Calculated properties

| Formula | Symmetry | Method | Formation energy [eV per atom] |
|---|---|---|---|
| La3Se4Y | Pm-3m, cubic | PET-OMAD-S (machine-learned potential) | -1.85 |